As1 Ga3 P2 (P3m1); revPBE; formation energy: -0.40 eV atom⁻¹
Ga2 Pb2 Te5 (Cm); PBEsol; formation energy: -0.18 eV atom⁻¹
Al1 B3 In2 N6 (P31m); PET-OMat-S (machine-learned potential); formation energy: -0.22 eV atom⁻¹
Ge1 Pd1 Pt3 Si1 (Pmma); PBE; formation energy: -0.37 eV atom⁻¹
Ca2 O6 Ti1 V1 (P4/mmm); PBEsol; formation energy: -2.99 eV atom⁻¹
Co2 Ru1 Si6 (P3̄m1); SevenNet-0 (machine-learned potential); formation energy: -0.44 eV atom⁻¹
In1 Sb1 Se3 (R3m); TPSS (remark: doubtful: it includes the strain energy of another functional's geometry); formation energy: -0.40 eV atom⁻¹
InS (Pnnm); AM05 (remark: doubtful: it relaxed to a cell whose proportions differ from the given one's by over 8%); formation energy: -0.53 eV atom⁻¹ [measured: formation enthalpy = -32 kcal/mol, or -0.694 eV/atom (298 K)]
Ge2 Si2 W1 Zr1 (Amm2); LDA; formation energy: -0.30 eV atom⁻¹
Ba2 Fe1 O6 Te1 (Fm3̄m); PBEsol; formation energy: -2.00 eV atom⁻¹
Ca1 Cu1 F6 Mn1 (P3̄1c); PBE+U; formation energy: -2.98 eV atom⁻¹
ordered W₀.₅Mo₀.₅C (Pmm2); LDA (remark: doubtful: it includes the strain energy of another functional's geometry); formation energy: -0.27 eV atom⁻¹
Ga4TeSeS2 (R3m); SevenNet-0+D3(BJ) (machine-learned potential); formation energy: -0.54 eV atom⁻¹
N5 Nb2 Ti3 (R3̄m); PBEsol (remark: doubtful: it includes the strain energy of another functional's geometry); formation energy: -1.87 eV atom⁻¹
AgLi3O8 (Amm2); SevenNet-0 (machine-learned potential) (remark: doubtful: it includes the strain energy of another functional's geometry); formation energy: -0.29 eV atom⁻¹
Mg2TlGa (F-43m); r²SCAN; formation energy: 0.11 eV atom⁻¹
TaNbP2 (Pmm2); r²SCAN; formation energy: -1.05 eV atom⁻¹
Ag1 Al2 Ni1 Ru1 (I4mm); r²SCAN (remark: doubtful: it includes the strain energy of another functional's geometry); formation energy: -0.24 eV atom⁻¹
KZn13 (Fm-3c); SevenNet-l3i5 (machine-learned potential); formation energy: -0.07 eV atom⁻¹
Rb4CdAsP (R3m); PET-OMat-S+D3(BJ) (machine-learned potential); formation energy: -0.33 eV atom⁻¹
Al4TeSe2S (P3m1); PET-MAD-S 1.6+D3(BJ) (machine-learned potential); formation energy: -0.74 eV atom⁻¹
CrVO4-type PVO₄; r2SCAN+D3(BJ)-ATM (remark: not the ground state); formation energy: -2.56 eV atom⁻¹
K1 Mn1 O4 P1 (P1̄); PBE+U; formation energy: -2.60 eV atom⁻¹
Re1 Te2 (R3m); rev-vdW-DF2; formation energy: 0.21 eV atom⁻¹